{"compound": "IrF4 adsorbed on Si-terminated IrSi(011) (axes b < a < c)", "method": "optB88-vdW//rev-vdW-DF2", "remark": "the same calculation in rev-vdW-DF2 missed its lab check on binding energies; some starts fell apart, so it may be short-lived", "harmonic ΔG_ads at 200 °C, 10 Pa [eV]": -3.29, "harmonic ΔG_ads at 300 °C, 10 Pa [eV]": -3.02, "harmonic ΔG_ads at 400 °C, 10 Pa [eV]": -2.75}
{"compound": "MoCl5 on Si-terminated tetragonal MoSi2(112)", "method": "rev-vdW-DF2", "remark": "this method missed its lab check on binding energies; some starts fell apart, so it may be short-lived", "harmonic ΔG_ads at 200 °C, 10 Pa [eV]": -2.03, "harmonic ΔG_ads at 300 °C, 10 Pa [eV]": -1.74, "harmonic ΔG_ads at 400 °C, 10 Pa [eV]": -1.45}
{"compound": "SiBr2I2 adsorbed on the Si-terminated C54 TiSi2(111) surface", "method": "r2SCAN+rVV10//rev-vdW-DF2", "remark": "the same calculation in rev-vdW-DF2 missed its lab check on binding energies", "harmonic ΔG_ads at 200 °C, 10 Pa [eV]": 0.73, "harmonic ΔG_ads at 300 °C, 10 Pa [eV]": 1.00, "harmonic ΔG_ads at 400 °C, 10 Pa [eV]": 1.27}
{"compound": "Al/Co-terminated CoAl(110) with adsorbed CH2NCCH", "method": "optB88-vdW//rev-vdW-DF2", "remark": "the same calculation in rev-vdW-DF2 missed its lab check on binding energies", "harmonic ΔG_ads at 200 °C, 10 Pa [eV]": -1.77, "harmonic ΔG_ads at 300 °C, 10 Pa [eV]": -1.46, "harmonic ΔG_ads at 400 °C, 10 Pa [eV]": -1.17}
{"compound": "atomic Br adsorbed on Si-terminated TiSi(210) (axes b < c < a)", "method": "r2SCAN+rVV10//rev-vdW-DF2", "remark": "the same calculation in rev-vdW-DF2 missed its lab check on binding energies", "harmonic ΔG_ads at 200 °C, 10 Pa [eV]": -2.31, "harmonic ΔG_ads at 300 °C, 10 Pa [eV]": -2.11, "harmonic ΔG_ads at 400 °C, 10 Pa [eV]": -1.91}
{"compound": "RhCl(PF3)2 adsorbed on Si-terminated MnP-type RhSi(011) (axes b < a < c)", "method": "r2SCAN+rVV10//rev-vdW-DF2", "remark": "the same calculation in rev-vdW-DF2 missed its lab check on binding energies", "harmonic ΔG_ads at 200 °C, 10 Pa [eV]": -2.72, "harmonic ΔG_ads at 300 °C, 10 Pa [eV]": -2.43, "harmonic ΔG_ads at 400 °C, 10 Pa [eV]": -2.16}
{"compound": "MoO2F2 adsorbed on Mo(321)", "method": "rev-vdW-DF2", "remark": "this method missed its lab check on binding energies; some starts fell apart, so it may be short-lived", "harmonic ΔG_ads at 200 °C, 10 Pa [eV]": -3.76, "harmonic ΔG_ads at 300 °C, 10 Pa [eV]": -3.47, "harmonic ΔG_ads at 400 °C, 10 Pa [eV]": -3.19}
{"compound": "CpH(ads) on W(110)", "method": "optB88-vdW//rev-vdW-DF2", "remark": "the same calculation in rev-vdW-DF2 missed its lab check on binding energies", "harmonic ΔG_ads at 200 °C, 10 Pa [eV]": -1.08, "harmonic ΔG_ads at 300 °C, 10 Pa [eV]": -0.80, "harmonic ΔG_ads at 400 °C, 10 Pa [eV]": -0.52}